DFT results

We ran transition-state theory on ωB97M-V//r²SCAN+rVV10 on the reaction Ru(dmbd)(CO)3 → RuC9H10O3(NH2)* (in which the surface's Si-N bond parts, with what it took from the surface in brackets; Ru(dmbd)(CO)3 = tricarbonyl(2,3-dimethylbutadiene)ruthenium) at a full inhibitor layer of acetylacetone (enol) (bound by Hacac + NH2* → C5H7O2* + NH3; 3.4 per nm²), less one molecule per cell, on amorphous Si$_3$N$_4$, surface groups: 4.3 NH$_2$/nm² + 4.3 NH/nm² (lateral cell area 1.16 nm², under 10 Pa of gas) (remark: not checked against measurements; its edge-sharing tetrahedra may be unusually reactive; one patch of a glass that a learned potential made; the product can fall back, so it assumes a further step that takes 1 s; the slab has a lower form; with estimated vibrations) and found that its log10(net TOF / s⁻¹) at 150 °C, without competing reactions is -23.3, its log10(net TOF / s⁻¹) at 250 °C, without competing reactions is -22.0 and its log10(net TOF / s⁻¹) at 350 °C, without competing reactions is -21.0.
When a barium atom occupying an indium lattice site in cubic In$_2$O$_3$ (substitutional site 8a, coordination number 6 with O ligands, mean bond length at the site 2.18 Å) is calculated with DD-RSH-CAM (remark: a lower state may be missing; a charge may not be stable; the host's gap may be too wide; this method missed its lab check), the (+1/0) thermodynamic transition level above the valence band edge is 1.63 eV, the donor ionization energy (+1/0) is 2.05 eV, the acceptor ionization energy (0/-1) is 1.75 eV and the (0/-1) thermodynamic transition level below the conduction band edge is 1.92 eV.
When the band of the twist of SiH2 bonded to Cl and Si (one mode per cell) at the reacting site before the step SiH2Cl* → SiH* + HCl(g) (at two bonded surface atoms (Si-SiH2Cl and Si-H)) on H/Si(110) (H-capped everywhere but the reacting site) (lateral cell size 1.3 nm²) is calculated with r²SCAN+rVV10, the wave number (harmonic) is 698 cm^-1 and the harmonic frequency ω of the deuterated analog (D for H) is 505 cm^-1.
When O–Si bond scission of SiO* to O* + Si* over Ir(111) is calculated with rev-vdW-DF2, the breaking O-Si bond distance at the TS is 2.17 Å, the transition-state imaginary-mode wavenumber with immobile slab atoms, sign dropped is 270 cm^-1, the q$_{Bader}$(ads) at the TS is 0.13 e and the ZPE difference between transition state and initial state is -0.04 eV.
We ran B2GP-PLYP-D3(BJ)//ωB97X-D3(BJ) on the gas-phase DEA reaction CH$_3$OO + e⁻ → OCH$_3$ + O⁻ (parent molecule: methylperoxyl radical) (remark: not checked against measurements) and found that its thermodynamic energy threshold E$_{thr}$ at 0 K is 1.08 eV.
When the reaction HfCp(OMe)3 → Hf(C5H5)(OMe)2* + OMe* (HfCp(OMe)3 = (cyclopentadienyl)trimethoxohafnium) on clean TiN(100) surface (lateral cell area 1.16 nm², under 10 Pa of gas) is calculated with transition-state theory on rev-vdW-DF2//r²SCAN+rVV10 (remark: this method missed its lab check on sticking probabilities; crowded by its periodic images), the activation energy for reaction out of the adsorbed state from the Arrhenius equation at 250 °C is 1.32 eV, the log10 k$_{fwd}$ (k$_{fwd}$ in s⁻¹, adsorbed reactant) at 250 °C is 0.6, the log k$_b$ (base 10, backward reaction, s⁻¹) at 250 °C is 5.9 and the log10 of the forward turnover frequency in s⁻¹ at 250 °C, neglecting the reverse reaction is 0.6.
We ran HSE06 ΔSCF on r²SCAN geometries on the vacancy-carbon pair ($\mathrm{V_{N}}$–$\mathrm{C_{N}}$) in wurtzite AlN (charge 0, atom: N with 4 Al at 1.88 to 1.91 Å, 3.1 Å from the defect) (remark: such values missed their lab check) and found that its change in nitrogen 1s binding energy from its perfect-crystal value is 0.13 eV.
We ran ωB97X-D3(BJ) on gaseous InHEt2⁻ (doublet, anion of: diethylhydridoindium) and found that its In–H interatomic distance (central atom to ligand) is 1.803 Å, its In–C interatomic distance (central atom to ligand) is 2.229 Å, its angle between two In–C bonds is 107 deg, its narrowest C–In–H angle is 109 deg and its maximum C-In-H angle is 111 deg.
When the reaction NH3(g) → N(surface) + 3/2 H2(g) on N adsorbed on clean Al(110), coverage 1.1 nm⁻² (lateral cell area of 0.90 nm²) is calculated with rev-vdW-DF2//r²SCAN+rVV10 (remark: r2SCAN+rVV10 missed its lab check), the ΔE$_r$ averaged over coverage from 0 to this value is -0.41 eV.
We ran r²SCAN+rVV10 on the etch step (*Ge)2(*GeH)SiH + H(g) → (*Ge)2SiH2 + *GeH• (H• breaking the Si-Ge dimer bond, from the Si side) on Si$_{0.5}$Ge$_{0.5}$(100)-(2×1) slab with every dimer atom bonded to a single H (bonded neighbors of one Si in the initial state: H (1.49 Å), Ge (2.38 Å), Ge (2.39 Å), Ge (2.44 Å), lateral cell area 1.22 nm²) (remark: this method missed its lab check on barriers; no saddle was found; one random arrangement of the alloy; semilocal DFT tends to lower or remove radicals' barriers) and found that its activation energy from the initial state is 0.00 eV.
We ran r2SCAN on an O atom (bonded to 2 In and 2 Zn; 3.61 Å from the defect) at an O vacancy holding one H (charge +1; as H on metal; the missing O was bonded to 1 In and 2 Zn; nearest metals Zn at 1.8 Å, In at 2.2 Å, Zn at 2.3 Å, In at 2.8 Å and Ga at 3.1 Å) in amorphous InGaZnO4 (cooled at 270 K/ps) (remark: such values missed their lab check; a learned potential made the glass; includes a lasting rearrangement of the glass; the sign means little, as η is near 1) and found that its C_Q(¹⁷O) is 4.20 MHz and its quadrupolar asymmetry parameter η$_Q$ is 0.93.
When the CF$_3$⁺ + CF$_3$ + 2e⁻ channel in electron ionization of gaseous C$_2$F$_6$ (parent molecule: hexafluoroethane) is calculated with PBE0-D3(BJ)//ωB97X-D3(BJ), the thermodynamic energy threshold E$_{thr}$ at 0 K is 12.98 eV.
We ran r2SCAN on an O atom (neighbours Ga at 1.84 Å (which has 3 O), Zn at 1.90 Å (4 O), In at 2.14 Å (5 O); 2.23 Å from the defect) at an O vacancy holding two H (charge 0; as two H on metals; the missing O was bonded to 2 In and 2 Ga; nearest metals Ga at 1.7 Å, Ga at 2.2 Å, In at 2.4 Å, In at 2.4 Å and Zn at 3.6 Å) in amorphous In-Ga-Zn oxide (In:Ga:Zn = 4:2:3) (remark: such values missed their lab check; a learned potential made the glass) and found that its C_Q(¹⁷O) is 5.49 MHz and its quadrupolar asymmetry parameter η$_Q$ is 0.13.
When an indium atom occupying a lithium lattice site in LiNbO3-type LiTaO$_3$ is calculated with r²SCAN with HSE06 band edges + a polaron self-interaction correction (remark: a charge may not be stable; such peaks were too low in GaN), the emission maximum assuming radiative hole capture by a center of charge +1 is 4.33 eV.
We ran harmonic transition-state theory on optB88-vdW//rev-vdW-DF2 on the Pt(CH$_3$)$_2$(CO)$_2$* → Pt(CH$_3$)$_2$(CO)* + CO* reaction on silicon-terminated PtSi(011) (axes b < a < c) (remark: the same calculation in rev-vdW-DF2 missed its lab check on barriers; it probably has a faster way to split) and found that its lg(k$_{fwd}$/s⁻¹) at 200 °C is 6.7, its lg(k$_{fwd}$/s⁻¹) at 300 °C is 7.8, its lg(k$_{fwd}$/s⁻¹) at 400 °C is 8.5, its log10 of the site-normalized backward rate constant in s⁻¹ at unit coverages, 300 °C is 7.8 and its log10 γ at 300 °C, γ = reaction probability per gas-surface collision is 0.0.
We ran ωB97M-V//ωB97X-D3(BJ) on gaseous GaHF2 (name: difluorohydridogallium) and found that its positive-ion energy change on relaxing from the neutral's geometry (ion undergoes rearrangement) is -3.29 eV.
When the reaction [C6H13S]* + HfCl4 → Cl* + [C6H13S]HfCl3 at a full inhibitor layer of hexanethiol (bound by HexSH + OH* → C6H13S* + H2O; 4.2 per nm²) on amorphous HfO$_2$ surface with an OH density of 6.7 nm⁻² (lateral cell area 1.19 nm², under 10 Pa of gas) is calculated with transition-state theory on optB88-vdW//r²SCAN+rVV10 (remark: not checked against measurements; from a constrained structure, not a true saddle; one patch of a glass that a learned potential made; the top may be a constrained point on the way into the layer; with estimated vibrations), the activation energy for reaction out of the adsorbed state from the Arrhenius equation at 250 °C is 0.66 eV, the log10 k$_{fwd}$ (k$_{fwd}$ in s⁻¹, adsorbed reactant) at 250 °C is 6.8 and the log10 of the reaction probability at 250 °C is -5.4.
We ran r²SCAN on r²SCAN+rVV10 geometries on a C atom (in C3H9Si; bonded to 3 H and Si; one of 3 alike) of the adsorbed product of the step O-H* + SiMe3(NMe2) → O-SiMe3* + HNMe2 on (0001)-oriented crystalline SiO$_2$ (α-quartz) with 9.7 geminal surface hydroxyls per nm² (areal coverage of 0.70 per square nanometer) (remark: the product may have lower forms) and found that its ground-state partial charge on C from Bader analysis is -0.79 e, its Bader atomic charge q(C) in the core-hole final state, hole charge counted is -1.41 e, its adsorbate Bader electron gain in the core-hole state (overstates charge transfer) is 0.07 and its difference between the highest and lowest initial-state C 1s shifts of like atoms is 0.06 eV.
When the reaction PhPO3H2 → PC6H6O3* + H* (PhPO3H2 = phenylphosphonic acid) on amorphous Al$_2$O$_3$ surface with an OH density of 7.2 nm⁻² (lateral cell area 1.11 nm², under 10 Pa of gas) is calculated with transition-state theory on rev-vdW-DF2//r²SCAN+rVV10 (remark: this method missed its lab check on sticking probabilities; includes a surface proton's move; no saddle was found; one patch of a glass that a learned potential made; the product can fall back, so it assumes a further step that takes 1 s; the slab has a lower form), the log10(net TOF / s⁻¹) at 150 °C, without competing reactions is 4.3, the log10(net TOF / s⁻¹) at 250 °C, without competing reactions is 4.3, the log10(net TOF / s⁻¹) at 350 °C, without competing reactions is 3.3 and the log10(net TOF / s⁻¹) at 450 °C, without competing reactions is 0.8.
We ran HSE06 on r²SCAN geometries on an O atom (bonded to 3 In and 1 Zn; 2.71 Å from the defect) at an O vacancy (charge 0; the missing O was bonded to 4 In; nearest metals In at 1.7 Å, In at 1.8 Å, In at 2.5 Å, Zn at 2.9 Å and In at 2.9 Å) in amorphous In-Zn oxide (In:Zn = 1:2) (remark: such values missed their lab check; a learned potential made the glass; includes a lasting rearrangement of the glass) and found that its C_Q(¹⁷O) is 2.78 MHz.
When an F atom (bonded to Mo, and to Mo of the surface) of intact adsorbed MoF6 on Mo(110), with half a layer of O in threefold hollows (2×1) (coverage 0.89 per nm²) is calculated with r²SCAN+rVV10 (remark: partly dissociated, with a bond stretched by over 18%; at best metastable, as a reacted form is lower; a bond of the surface opens), the internuclear distance of the fluorine-molybdenum bond is 1.99 Å, the interatomic distance of the F-Mo bond (adsorbate to substrate) is 2.20 Å and the vertical distance above the highest heavy atom of the adsorbate-free surface is 1.0 Å.
When wurtzite AlN alloyed with Mg and Si at 8.33% and 8.33% of the cation sites, respectively (stress-free, Al$_{40}$Mg$_4$Si$_4$N$_{48}$ SQS supercell, one configuration, monodomain) is calculated with PBEsol (remark: the same calculation in r2SCAN+rVV10 missed its lab check), the piezoelectric modulus d$_{33}$ is 6.4 pm/V, the piezoelectric modulus d$_{31}$ is -2.6 pm/V, the piezoelectric modulus d$_{15}$ is -3.2 pm/V and the clamped-film piezoelectric coefficient d33,f along c is 4.70 pm/V.
We ran HSE06 ΔSCF on a Hf atom (bonded to 5 O at 1.94 to 2.19 Å and 1 F at 2.33 Å; bonded to the added F; 1.4 Å into the amorphous HfO2 from the interface) at an O vacancy with added F (charge +1; 0.1 Å into the amorphous HfO2 from the interface) in a stack of amorphous SiO$_2$ capped with amorphous HfO$_2$ (remark: atoms' shifts narrowly missed their lab check; one small model of the interface; the frozen core made Hf's shifts 21% too large in test molecules) and found that its Hf 4f CLS vs. the same atom with the defect absent is 0.54 eV.
When an In atom (with a share of the trapped electrons; neighbours O at 2.18, 2.19, 2.25, 2.26 and 2.63 Å; nearest metal In at 2.81 Å; 2.8 Å from the defect) at interstitial H (charge -1; as a hydroxyl; nearest metals In at 2.5 Å, Zn at 2.7 Å, In at 2.7 Å, In at 2.8 Å and In at 3.1 Å) in amorphous In-Ga-Zn-O (In:Ga:Zn = 3:1:1) is calculated with r²SCAN ΔSCF (remark: not checked against measurements; a learned potential made the glass; it may ionize in a larger cell; metals trap two of the electrons, and in HSE06 such forms are almost never as stable as charge +1; includes a lasting rearrangement of the glass; without the cell's charged background, about 0.2 eV higher per unit of positive charge), the ΔE$_B$(In 3d) with respect to the pristine-film In average is -0.39 eV.